First-principles data

the LaVGe$_{3}$(10-10) surface (#194) was studied in r2SCAN meta-GGA, where its work function φ equals 3.80 eV.
Within r2SCAN meta-GGA, the Fe$_{3}$Zn$_{5}$(110) surface (#65) is found to have a work function φ of 4.45 eV.
Within r2SCAN meta-GGA, the ZrNbC$_{2}$(10-14) surface (#166) is found to have a work function φ of 3.53 eV.
The (10-11) surface of V2Ru3In (P-3m1) was studied in r2SCAN meta-GGA, where its work function φ equals 4.11 eV.
the D019 WCo$_{3}$(10-11) surface was studied in r2SCAN meta-GGA, where its work function φ equals 4.67 eV.
Within r2SCAN meta-GGA, the (311) surface of Fe2TiAl (Fm-3m) is found to have a work function φ of 3.83 eV.
the gray As(0001) surface was studied in r2SCAN+rVV10, where its work function φ equals 4.45 eV. In the lab, As (R-3m) shows a work function of 4.79 eV (photoelectric).
Within r2SCAN meta-GGA, the (201) surface of ScNi4Si (Cmmm) (no spin) is found to have a work function φ of 4.55 eV.